Simulation summary

rock-salt HfN (space group Fm-3m) by DFT (PBEsol) -> bulk modulus 294 GPa [experiment: bulk modulus 260 GPa]
YRu2P2 (space group I4/mmm) by PET-OMAD-S (machine-learned potential) -> bulk modulus 166 GPa